{"formula": "rutile TiO₂", "sg": "#136", "case": "Ti-site Mg neighboring an O monovacancy, charge 0, atom: Ti with 5 O at 1.77 to 1.93 Å, 2.3 Å from the defect", "xc": "HSE06 ΔSCF on r²SCAN geometries", "remark": "such values missed their lab check, which had only other elements", "Ti 2p XPS chemical shift relative to the defect-free host [eV]": -0.39}
{"formula": "diffusion of H along the fcc Au Σ5 (210)[001] symmetric tilt GB", "xc": "r2SCAN meta-GGA", "remark": "this method missed its lab check", "hydrogen interstitial migration energy in the [001] direction [eV]": 0.20, "hydrogen interstitial migration energy in the [12̄0] direction [eV]": 0.22}
{"formula": "thermal ABC-type ALD of Ni₂Al₃ (A = Ni(CO)₄, B = Al(CH₃)₃, C = H₂) on Al-terminated Ni₂Al₃(101̄1)", "case": "doses: 10 Pa for 2 s then 100 Pa for 10 s then 100 Pa for 10 s, with 5 s purges", "xc": "a mean-field microkinetic model on optB88-vdW//rev-vdW-DF2 (worse than guessing on published processes)", "remark": "this model missed its lab check; growth from the precursor alone may be false; the model has no sink for the precursor's carbon, so any that stays limits growth; saturation is unsure, as dense layers rebuild the surface; no growth of Ni2Al3, with solid C favoured; that may be false, as this functional puts deposition too far uphill; the precursor alone deposits more if its residues can form a compound; a gap in growth may be false, as a full layer can jam in the model", "net Al atom uptake per ALD cycle at 300 °C [atoms/nm²]": 0.00, "net Ni atom uptake per ALD cycle at 300 °C [atoms/nm²]": 0.00}
{"formula": "Se_N substitutional at a three-Ga-backed N dangling-bond site near a SiO₂/polar-face GaN interface", "case": "d = 1.0 Å into GaN, interface 2: N-polar GaN(0001̄)/SiO₂", "xc": "HSE06 hybrid DFT", "remark": "one site in one model", "spin-only total magnetic moment of the supercell, charge state 0 [μ_B]": 0.00, "d(Se–Ga), shortest bond of the Se atom, q = 0 [Å]": 2.329, "IAO atomic charge of Se for the defect in charge state 0 [e]": 0.02}
{"formula": "amorphous In-Ga oxide (In:Ga = 3:1)", "case": "O atom (bonded to 2 In and 1 Ga; to 3 In and 1 Ga without the defect; 3.56 Å from the defect) at an O vacancy holding two H (charge +2; as one H on metal and a hydroxyl; the missing O was bonded to 4 In; nearest metals In at 2.2 Å, In at 2.2 Å, In at 2.2 Å, In at 2.7 Å and In at 3.8 Å)", "xc": "r2SCAN meta-GGA", "remark": "such values missed their lab check; a learned potential made the glass", "¹⁷O quadrupolar coupling constant C_Q [MHz]": 2.97, "ηQ": 0.83}
{"formula": "gaseous BrF5", "case": "name: bromine pentafluoride", "xc": "binary-encounter-Bethe (BEB) theory on G0W0 levels//ωB97X-D3(BJ)", "remark": "not checked against measurements", "electron energy at which the ionization cross section peaks [eV]": 115}
{"formula": "reaction Hf(NH2)Cp2Cl* → HfCp2Cl* + NH2* on Hf/N-terminated HfN(100)", "xc": "harmonic transition-state theory on optB88-vdW//rev-vdW-DF2", "remark": "the same calculation in rev-vdW-DF2 missed its lab check on barriers", "log10 of the forward rate constant in s⁻¹ at 200 °C": 4.6, "log10 of the forward rate constant in s⁻¹ at 300 °C": 6.0, "log10 of the forward rate constant in s⁻¹ at 400 °C": 7.0, "log10 of the reverse reaction rate per site in s⁻¹ at unit coverages and 300 °C": 9.6}
{"formula": "amorphous InGaZnO₄ slab bearing 6.9 OH per square nanometer of surface", "case": "band of the O-H stretch of weakly hydrogen-bonded OH bonded to Ga (one mode per cell) at the reacting site after the step O-ZrCl3* + H2O → O-ZrCl2(OH)* + HCl (earlier: ZrCl4 binds at O-H and loses Cl as HCl), A_cell = 1.2 nm²", "xc": "r²SCAN+rVV10", "remark": "not checked against measurements; one small patch, and a learned potential made the glass; other bonds also changed, which the equation doesn't show; the product may have lower forms", "IR intensity per cell with the field normal to the surface [km/mol]": 1.5}
{"formula": "paratellurite (TeO₂)", "case": "O-site Se, atoms exchanged with reservoirs of the pure elements", "xc": "HSE06 hybrid DFT", "remark": "not checked against measurements", "ΔHf (EF = E_VBM + Eg/2) [eV]": 3.21, "energetically most favorable charge state, Fermi level halfway between VBM and CBM [e]": 0.00, "E_form at the VBM (q = +2) [eV]": 0.39, "E_form at the VBM (q = 0) [eV]": 3.21, "E_form at the VBM (q = -2) [eV]": 9.66}
{"formula": "amorphous In-Zn oxide (In:Zn = 1:1)", "case": "O atom (bonded to 1 In and 2 Zn; 2.95 Å from the defect) at interstitial H (charge -1; as H on metal; nearest metals In at 1.8 Å, Zn at 2.6 Å, In at 3.1 Å, Zn at 3.1 Å and Zn at 3.1 Å)", "xc": "HSE06 on r²SCAN geometries", "remark": "such values missed their lab check; a learned potential made the glass; usually not the lowest form at this charge", "¹⁷O quadrupolar coupling constant C_Q [MHz]": 4.15}
{"formula": "interstitial H near the interface of SiO₂ with the polar 4H-SiC faces, (0001) and (000-1)", "case": "3.1 Å into the amorphous SiO₂ from interface 2, the C face, (0001̄), of 4H-SiC against SiO₂, bonded to 1 O at charge +1, bonded to 1 O at charge -1", "xc": "r2SCAN meta-GGA", "remark": "one site in one model; shallow levels aren't counted; its rebonding leaves an atom further out short of a bond; the H stays a proton, with its electrons on the stack's own atoms", "stable charge state q at EF = EV (4H-SiC) [e]": 0.00, "stable defect charge in the n-type limit (EF = E_CBM) of 4H-SiC [e]": -1}
{"formula": "CH₃CH₂I* → CH₂CH₂I* + H* on Mo(110) precovered with 10.7 F/nm²", "case": "lateral cell area: 1.12 nm²", "xc": "RPBE//rev-vdW-DF2", "remark": "the layer rearranges into a higher form than its reference, and a lower one may exist; an adsorbed state may be short-lived; the layer has a lower arrangement that the search missed; the barrier may be too high, as the path starts above the reactants' lowest state", "reverse reaction barrier with respect to separately adsorbed products [eV]": 1.08}
{"formula": "α-quartz SiO₂", "case": "Si-site Zr neighboring Cu in an interstitial position, charge 0, spin 1/2, about C1 symmetry, nucleus: O with 2 Si at 1.63 to 1.64 Å and 1 Cu at 2.19 Å, 2.19 Å from the atom with the most spin", "xc": "PBEsol on HSE06 geometries", "remark": "this charge is never the stable one", "¹⁷O isotropic hyperfine coupling constant [MHz]": -34.5, "¹⁷O dipolar hyperfine coupling T (A∥ = a_iso + 2T) [MHz]": -2.43, "quadrupolar coupling constant χ of oxygen-17 [MHz]": -4.79, "spin density integrated over the atom's Voronoi cell [electrons]": 0.024}
{"formula": "an extra Co atom in amorphous Y2Si2O7", "case": "charge +3, mean over cells' lowest sites", "xc": "r2SCAN meta-GGA", "remark": "this method missed its lab check; a learned potential made the glass", "dNN of Co [Å]": 1.85}
{"formula": "gaseous Rh(hfac)(CO)", "case": "name: carbonyl(hexafluoroacetylacetonato)rhodium", "xc": "binary-encounter-Bethe (BEB) theory on G0W0 levels//ωB97X-D3(BJ)", "remark": "not checked against measurements", "total electron ionization cross section at 10 eV [Å²]": 0.319, "total electron ionization cross section at 12 eV [Å²]": 1.23, "total electron ionization cross section at 15 eV [Å²]": 2.83, "total electron ionization cross section at 20 eV [Å²]": 6.90, "total electron ionization cross section at 30 eV [Å²]": 14.9, "total electron ionization cross section at 50 eV [Å²]": 23.2}
{"formula": "amorphous ZrF4", "case": "reaction ZrH3* + F* + SiH4(g) → ZrH4* + SiH3F(g) at a top Zr atom (originally bonded to 6 F), 1.39 nm² cell", "xc": "RPBE//r²SCAN+rVV10", "remark": "not checked against measurements; one site of one small amorphous model", "ΔE_uptake of the ligand [eV]": 1.03}